Computed values

Crystal; Case; Functional; Remark; Result
amorphous In-Zn oxide (In:Zn = 5:1); "In atom (bonded to 4 O; 3.56 Å from the defect) at an O vacancy holding two H (charge +2; as one H on metal and a hydroxyl; the missing O was bonded to 2 In and 1 Zn; nearest metals Zn at 1.8 Å, In at 2.2 Å, In at 2.5 Å, In at 3.4 Å and In at 3.4 Å)"; r2SCAN; "not checked against measurements; a learned potential made the glass; without the cell's charged background, about 0.2 eV higher per unit of positive charge; with the core hole its sign may differ"; "initial-state In 1s core-level shift (CLS) from the mean In binding energy in the defect-free film 0.38 eV; initial-state ΔBE(In 1s) vs. the same atom without the defect 0.04 eV"
interstitial Cr atom in amorphous hydrogenated silicon nitride, a-SiN:H, containing 20 at.% H; charge +2, Fermi level at mid-gap, mean over cells' lowest sites; r2SCAN; "not checked against measurements; the glass is a bond-switching model; the guest binds to a flaw of the glass in some cells"; "dissolution energy relative to bulk Cr 2.04 eV; E_sol vs. isolated Cr atom -1.45 eV"
amorphous indium gallium oxide with an atomic In:Ga ratio of 2:1; O atom (bonded to 2 In and 1 Ga at 1.85 to 2.12 Å), defect-free, quenched sample 8; LAK on r2SCAN geometries; "such values missed their lab check; a learned potential made the glass"; NQCC C_Q for ¹⁷O 5.47 MHz
clean Pd(111) surface; "C atom (bonded to O and 2 C, and to Pd of the surface; C-O 1.35 Å, C-C 1.43 to 1.52 Å, C-surface Pd 2.16 Å) of intact adsorbed hexafluoroacetylacetone (enol), coverage 0.95 per nm²"; r2SCAN ΔSCF on r2SCAN+rVV10 geometries; not checked against measurements; "core-level C 1s binding-energy shift (relative to C bonded to O and 2 C in gaseous Hhfac, 1.31, 1.36 and 1.52 Å from its heavy neighbours, after adding the adsorbate-free surface's work function) -3.12 eV; initial-state part of the C 1s shift (relative to C bonded to O and 2 C in gaseous Hhfac, 1.31, 1.36 and 1.52 Å from its heavy neighbours, after adding the adsorbate-free surface's work function) 0.04 eV; final-state (screening) part of the C 1s shift (relative to C bonded to O and 2 C in gaseous Hhfac, 1.31, 1.36 and 1.52 Å from its heavy neighbours, after adding the adsorbate-free surface's work function) -3.16 eV"